DFT (r2SCAN) predicts that the (101̄0) face of LaMoGe₃ [P6₃/mmc] has a specific surface energy of 1.12 J m⁻².
DFT (r2SCAN) predicts that the (213̄1) face of Gd₆WO₁₂ [R3̄] has a specific surface energy of 0.95 J m⁻².
DFT (r2SCAN) gives the (111) surface of Sc3Ir4Zn [P4/mmm] a specific surface energy of 2.21 J m⁻².
DFT (r2SCAN) gives the (100) face of BaGa₃Sn [I4mm] a specific surface energy of 0.58 J m⁻².
DFT (r2SCAN) predicts that the (0001) surface of MnAl3 [P-6m2] has a specific surface energy of 1.42 J m⁻².
r2SCAN+rVV10 predicts that the (102) face of KAg₂Te₂ [P2₁/m] has a specific surface energy of 0.39 J m⁻².
DFT (r2SCAN) predicts that the (101̄0) face of MgHf(SO₄)₃ [R3c] has a specific surface energy of 0.88 J m⁻².
DFT (r2SCAN) gives the (123) face of V₅Mn₆Ga [Immm] a specific surface energy of 2.04 J m⁻².